Simulation summary

Compound & Symmetry & System & Functional & Remark & Result & lab value \\
\hline
NiPS$_3$ & C2/m, #12 & uniaxial strain ε = +1% along [100] & LDA & - & net magnetic moment 0.00 μB per atom & - \\
ScB$_5$As$_6$ & Amm2, #38 & - & rev-vdW-DF2 & - & density of states within about 0.4 eV of the Fermi level 0.360 states/eV per atom & - \\
IrCuAl$_5$ & Cm, #8 & - & GGA-PBEsol & - & volume 14.9 Å³ per atom & - \\
PbFCl-type ZrOS & - & -1% (001) biaxial strain & LDA & - & energy relative to the unstrained cell 3.036 meV/atom; mean in-plane stress, positive in tension -3.763 GPa & - \\
Al2NP & P3m1 & - & PET-OMat-S (machine-learned potential) & - & formation energy -0.74 eV per atom & - \\
AlNbO4 & Pbcn & - & SevenNet-0 (machine-learned potential) & - & lowest optical phonon at the zone centre (negative if imaginary) 73.56 cm⁻¹ & - \\
VTiGe$_2$ & Pmmn, #59 & with the lattice vectors of HfTiGe$_2$ & r²SCAN & doubtful & density of states within about 0.4 eV of the Fermi level 0.618 states/eV per atom; spin polarisation near the Fermi level 14.70 %; largest spin moment on one atom 1.818 μB & - \\
TiMo7 & Im-3m & - & GGA-PBEsol & - & volume 15.3 Å³ per atom & - \\
AgCuGa$_2$O$_4$ & P-6m2, #187 & - & GGA-PBEsol & - & mean electron effective mass 0.42 electron masses & - \\
In$_4$GaAlSb$_6$ & P3m1, #156 & - & r²SCAN & - & volume 33.2 Å³ per atom & - \\
ZnSn$_5$O$_6$ & Cm, #8 & P = 10 GPa & r2SCAN+D3(BJ) & - & lattice constant a 9.821 Å; lattice constant b 5.204 Å; lattice constant c 6.775 Å; density 7.327 g/cm³; mean distance to the nearest neighbour 2.096 Å; mean distance from the Zn site to its 4 nearest neighbours 2.024 Å & - \\
LuCu$_6$Al$_6$ & Immm, #71 & -1.6% (001) biaxial strain & GGA-PBE & - & volume 14.3 Å³ per atom & - \\
ZrSrS₂F₂ & P4mm, No. 99 & - & GGA-PBEsol & doubtful: the gap is so narrow that the bands may be crossed or inverted & calculated smallest direct gap 0.035 eV & - \\
CaTiO$_3$ & Pnma, #62 & - & LDA & - & hole mass (harmonic mean over directions) 0.733 m_e & - \\
SrTiO$_3$ & P4mm, #99 & P = 5 GPa & r2SCANh & - & calculated band gap 3.13 eV & SrTiO3 (perovskite) at ambient pressure: band gap 3.2 eV (indirect, approximate) \\
RbNbS$_3$ & Amm2, #38 & - & GGA-PBEsol & - & bulk modulus 43 GPa & - \\